First-principles data

Compound	Space group	System	Functional	Remark	Result
(010) ordered Mg0.5Hg0.5S surface	Cm	10.3 Å thick	SCAN	-	computed VBM–CBM gap 1.98 eV
(101) HfSi3Ta4 surface	I4/mcm	11.3 Å thick	r2SCAN	-	surface energy per unit area 2.07 J/m2
(001) CoGe2Zr3 surface	Pnma	15.6 Å thick	HSE12	-	WF 4.12 eV
InGa7N8	Pm	Mg substituting for Ga (site 2 of 7), 1 in 14	HSE06	-	substitution energy 1.74 eV
GaMg2N4Sb	Pmn2_1	In-on-Mg substitution (In(Mg)), 1/8 substitution	r2SCAN	-	computed max. energy gap near E_F 1.523 eV; computed occupied-unoccupied gap 0.000 eV
GdSe2Tl	R-3m	Hg-on-Tl substitution (Hg(Tl)), 1/7 substitution	HSE06	doubtful	M_tot per cell 50 μ_B
LaFeCoB2	I-4m2	-	r2SCAN+rVV10	-	average volume per atom 13.3 Å^3/atom
CsF6NaPb	P312	neutral H interstitial (H(i)), 27-site supercell	GW (G0W0@r2SCAN)	doubtful	computed max. energy gap near E_F 3.841 eV
ordered Ti2Mo0.5W0.5P2	P4/m	-	MS2	-	density of states within about 0.4 eV of the Fermi energy 0.559 states/eV per atom
ordered Sr0.5Ca0.5AgAs	P-3m1	-	PET-OMAD-S (machine-learned potential)	-	average volume per atom 22.8 Å^3/atom
Bi2O2S3Sr2	C2/m	Cl-on-S substitution (Cl(S)) (10-fold site), 1/9 substitution	HSE06	-	computed max. energy gap near E_F 1.920 eV; computed occupied-unoccupied gap 0.000 eV
Br2Cs3ORb	Immm	-	HSE06	-	average volume per atom 42.1 Å^3/atom
OPb2Ti6	P-3m1	Bi-on-Pb substitution (Bi(Pb)), 1/6 substitution	LDA	-	density of states within about 0.4 eV of the Fermi energy 1.084 states/eV per atom
(11-20) Cu2Ga2ScY surface	P-3m1	4.2 Å thick	r2SCAN+D3(BJ)-ATM	doubtful: it includes the strain energy of another functional's geometry	surface energy per unit area 1.75 J/m2
(101) tungsten digermanide surface	I4/mmm	15.3 Å thick	PBEsol	-	surface energy per unit area 1.69 J/m2
AuInSn	Cm	neutral Sn self-interstitial (Sn(i)), 36-site supercell	r2SCAN	-	density of states within about 0.4 eV of the Fermi energy 0.334 states/eV per atom
Au3In2Bi2	C2/m	(001) surface, 5.7 Å film	HSE12s	-	computed VBM–CBM gap 0.00 eV
(100) Co2Cu3Pt2 surface	C2/m	10.2 Å thick	HSE06	-	magnetic moment 0.76 μB/atom
SiSn	P4322	(001) surface, 8.9 Å film, hydrogen-capped	HSE06	-	computed VBM–CBM gap 1.88 eV
LaMgSn	P31m	neutral Sn self-interstitial (Sn(i)), 27-site supercell	optB88-vdW	-	density of states within about 0.4 eV of the Fermi energy 0.544 states/eV per atom
(100) CFeLaN surface	P4/nmm	5.4 Å thick	r2SCAN+rVV10	-	WF 2.93 eV
SnTi3	Pm-3m	Be-on-Sn substitution (Be(Sn)), 1/8 substitution	r2SCAN	-	substitution energy 1.44 eV
BaMnP2Rh	I-4m2	neutral P on the Mn site (P(Mn)), 25-site supercell	PBEsol+DMFT	-	maximum dynamically screened moment of a d shell in the paramagnetic state 0.499 μ_B; maximum short-time (τ = 0) d-shell moment 2.022 μ_B
Re2SeTe3	P-1	neutral Re-on-Se antisite, 36-atom cell	rVV10	doubtful: the moment doesn't fit the electron count, so bands are partly filled on this k-mesh	computed occupied-unoccupied gap 0.000 eV
ordered Ba0.5Ca0.5ZnGa	P-3m1	Al-on-Ga substitution (Al(Ga)), 1/8 substitution	PBEsol	-	density of states within about 0.4 eV of the Fermi energy 0.525 states/eV per atom
(001) O6Rh2W surface	P4_2/mnm	9.0 Å thick	BLYP	doubtful: it includes the strain energy of another functional's geometry	surface energy per unit area 1.16 J/m2
(010) Cu2InPd3 surface	Cmmm	18.5 Å thick	r2SCAN	-	nearest-neighbor distance averaged over all atoms 2.600 angstrom; film thickness (nucleus to nucleus) 16.91 angstrom; minimum atomic pair distance r_min 2.547 angstrom
L12 NbRu3	-	Ge-on-Nb substitution (Ge(Nb)), 12.5% Ge doping	r2SCAN	-	cell parameter a 3.864 angstrom; average distance from the dopant site to its 12 nearest neighbors 2.696 angstrom; relative variation of the volume per atom -0.600 %
Cr2CuSe4	I4_1/amd	Bi-on-Cu substitution (Bi(Cu)), 1/4 substitution	PBEsol	-	density of states within about 0.4 eV of the Fermi energy 0.306 states/eV per atom; spin polarization around the Fermi energy 75.21 %; M_tot per cell 22.01 μ_B; maximum local spin moment 2.858 μ_B
Ba2PdSr2	P4/mmm	neutral Ar interstitial (Ar(i)), 30-site supercell	PBEsol	-	density of states within about 0.4 eV of the Fermi energy 0.859 states/eV per atom
Al6GaNP6	Cm	Si-on-P substitution (Si(P)) (site 5 of 6), 1/18 substitution	HSE06	-	computed max. energy gap near E_F 0.862 eV; computed occupied-unoccupied gap 0.000 eV
Ge2Si3	C2/c	(110) surface, 9.3 Å film, hydrogen-capped	MS-PBEl	-	electron affinity χ 3.19 eV